## As₂NbNi (#62)
PBE results
net magnetization: 0.00 μ_B/atom